r2SCAN meta-GGA predicts that a Ga atom (bonded to 4 O; 3.11 Å from the defect) at interstitial H (charge +1; as a hydroxyl; nearest metals Ga at 2.3 Å, Zn at 2.4 Å, Zn at 2.4 Å, Ga at 2.7 Å and Ga at 3.0 Å) in amorphous mixed oxide of indium, gallium and zinc in the atomic proportions 1:4:1 (remark: such values missed their lab check; a learned potential made the glass) has a ⁷¹Ga C_Q of -12.4 MHz and an EFG asymmetry parameter η of 0.88.
HSE06 on r²SCAN geometries predicts that a Ga atom (bonded to 4 O at 1.82 to 1.87 Å) in amorphous Ga-Zn oxide (Ga:Zn = 1:1) (defect-free, quenched sample 8) (remark: such values missed their lab check; a learned potential made the glass) has a ⁷¹Ga C_Q of 10.5 MHz.
HSE06 on r²SCAN geometries predicts that a Ga atom (bonded to 5 O; 2.77 Å from the defect) (the lower in coupling of 2 such) at interstitial H (charge +1; as a hydroxyl; nearest metals Ga at 2.3 Å, In at 2.6 Å, Ga at 2.8 Å, Ga at 2.8 Å and Ga at 2.9 Å) in amorphous mixed oxide of indium, gallium and zinc in the atomic proportions 1:2:1 (remark: such values missed their lab check; a learned potential made the glass) has a ⁷¹Ga C_Q of -22.2 MHz.
HSE06 on r²SCAN geometries gives a Ga atom (bonded to 4 O at 1.82 to 1.89 Å) in amorphous In-Ga-Zn oxide (In:Ga:Zn = 3:1:1) (defect-free, quenched sample 7) (remark: such values missed their lab check; a learned potential made the glass; the sign means little, as η is near 1) a ⁷¹Ga C_Q of -14.4 MHz.
r2SCAN meta-GGA predicts that a Ga atom (bonded to 5 O; 3.42 Å from the defect) at an O vacancy (charge 0; the missing O was bonded to 3 Ga; nearest metals Ga at 1.5 Å, In at 2.2 Å, Ga at 2.8 Å, Ga at 2.9 Å and Ga at 3.4 Å) in amorphous In-Ga oxide (In:Ga = 1:2) (remark: such values missed their lab check; a learned potential made the glass) has a ⁷¹Ga C_Q of 17.4 MHz and an EFG asymmetry parameter η of 0.79.
LAK on r²SCAN geometries predicts that a Ga atom (bonded to 4 O; to 5 O without the defect; 2.27 Å from the defect) at an O vacancy holding one H (charge +1; as H on metal; the missing O was bonded to 3 Ga; nearest metals Ga at 1.9 Å, Ga at 2.0 Å, Ga at 2.3 Å, Ga at 3.4 Å and Ga at 3.4 Å) in amorphous oxide of Ga and Zn in the atomic ratio 5:1 (remark: such values missed their lab check; a learned potential made the glass; the sign means little, as η is near 1) has a ⁷¹Ga C_Q of -13.9 MHz.
HSE06 on r²SCAN geometries predicts that a Ga atom (bonded to 5 O at 1.89 to 2.00 Å) in amorphous oxide of In and Ga in the atomic ratio 1:5 (pristine structure from quench run 6) (remark: such values missed their lab check; a learned potential made the glass) has a ⁷¹Ga C_Q of 13.4 MHz.
HSE06 on r²SCAN geometries predicts that a Ga atom (bonded to 5 O; 3.91 Å from the defect) (the higher in coupling of 2 such) at an O vacancy holding two H (charge +2; as one H on metal and a hydroxyl; the missing O was bonded to 1 In and 2 Ga; nearest metals Ga at 1.9 Å, In at 2.1 Å, Ga at 2.5 Å, In at 3.1 Å and Ga at 3.5 Å) in amorphous mixed oxide of indium, gallium and zinc in the atomic proportions 2:3:1 (remark: such values missed their lab check; a learned potential made the glass) has a ⁷¹Ga C_Q of 19.0 MHz.
LAK on r²SCAN geometries gives a Ga atom (bonded to 4 O; 3.66 Å from the defect) at an O vacancy holding one H (charge +1; as H on metal; the missing O was bonded to 1 Ga and 3 Zn; nearest metals Zn at 1.9 Å, Zn at 1.9 Å, Ga at 2.4 Å, Zn at 3.0 Å and Ga at 3.4 Å) in amorphous mixed oxide of indium, gallium and zinc in the atomic proportions 1:3:2 (remark: such values missed their lab check; a learned potential made the glass) a ⁷¹Ga C_Q of -19.7 MHz.
HSE06 on r²SCAN geometries predicts that a Ga atom (bonded to 4 O; 3.54 Å from the defect) at an O vacancy with one H 3.4 Å away (charge -1; as H on metal; the missing O was bonded to 3 In and 1 Zn; the metals nearest to the vacant site are Ga at 1.6 Å, In at 1.7 Å, In at 2.4 Å, Zn at 3.0 Å and In at 3.6 Å) in amorphous In-Ga-Zn oxide (In:Ga:Zn = 2:1:1) (remark: such values missed their lab check; a learned potential made the glass; metals trap two of the electrons, and in HSE06 such forms are almost never as stable as charge +1) has a ⁷¹Ga C_Q of -11.8 MHz.
HSE06 on r²SCAN geometries predicts that a Ga atom (bonded to 5 O; 3.61 Å from the defect) at an O vacancy with one H 3.0 Å away (charge -1; as H on metal; the missing O was bonded to 3 Ga; the metals nearest to the vacant site are Ga at 1.0 Å, Ga at 1.8 Å, Ga at 2.5 Å, Ga at 3.0 Å and Ga at 3.2 Å) in Ga2O3 in the amorphous state (remark: such values missed their lab check; a learned potential made the glass; metals trap two of the electrons; includes a lasting rearrangement of the glass) has a ⁷¹Ga C_Q of -19.5 MHz.
HSE06 on r²SCAN geometries predicts that a Ga atom (bonded to 4 O; 2.96 Å from the defect) at an O vacancy holding two H (charge 0; as two H on metals; the missing O was bonded to 2 In and 2 Ga; nearest metals Ga at 2.0 Å, Ga at 2.0 Å, In at 2.6 Å, In at 2.6 Å and Ga at 3.5 Å) in amorphous In-Ga oxide (In:Ga = 2:1) (remark: such values missed their lab check; a learned potential made the glass) has a ⁷¹Ga C_Q of 24.0 MHz.
HSE06 on r²SCAN geometries gives a Ga atom (bonded to 4 O; 3.27 Å from the defect) at an O vacancy holding two H (charge 0; as two H on metals; the missing O was bonded to 1 Ga and 3 Zn; nearest metals Ga at 1.8 Å, Zn at 2.0 Å, Zn at 2.7 Å, Zn at 2.8 Å and Zn at 3.1 Å) in amorphous oxide of Ga and Zn in the atomic ratio 1:5 (remark: such values missed their lab check; a learned potential made the glass) a ⁷¹Ga C_Q of -18.4 MHz.
r2SCAN meta-GGA predicts that a Ga atom (bonded to 4 O; 3.88 Å from the defect) at an O vacancy holding one H (charge +1; as H on metal; the missing O was bonded to 3 Ga; nearest metals Ga at 1.8 Å, Ga at 1.9 Å, Ga at 2.9 Å, Ga at 3.5 Å and Zn at 3.5 Å) in amorphous oxide of Ga and Zn in the atomic ratio 2:1 (remark: such values missed their lab check; a learned potential made the glass) has a ⁷¹Ga C_Q of 21.8 MHz and an EFG asymmetry parameter η of 0.48.
r2SCAN meta-GGA predicts that a Ga atom (bonded to 4 O; 3.68 Å from the defect) at an O vacancy (charge +2; the missing O was bonded to 1 Ga and 3 Zn; nearest metals Zn at 2.3 Å, Zn at 2.8 Å, Zn at 3.3 Å, Zn at 3.3 Å and Zn at 3.6 Å) in amorphous Ga-Zn oxide (Ga:Zn = 1:2) (remark: such values missed their lab check; a learned potential made the glass; includes a lasting rearrangement of the glass) has a ⁷¹Ga C_Q of -20.9 MHz and an EFG asymmetry parameter η of 0.51.
r2SCAN meta-GGA gives a Ga atom (bonded to 4 O; 2.42 Å from the defect) at interstitial H (charge -1; as a hydroxyl; nearest metals Zn at 2.4 Å, Ga at 2.4 Å, Zn at 2.4 Å, Zn at 2.7 Å and Ga at 3.1 Å) in amorphous In-Ga-Zn oxide (In:Ga:Zn = 2:1:3) (remark: such values missed their lab check; a learned potential made the glass; it may ionize in a larger cell; metals trap two of the electrons, and in HSE06 such forms are almost never as stable as charge +1) a ⁷¹Ga C_Q of 24.6 MHz and an EFG asymmetry parameter η of 0.85.